Q: What does r2SCAN+rVV10 give for thorium tritelluride [P21/m, monoclinic]?
A: The heat of formation is -1.14 eV/atom.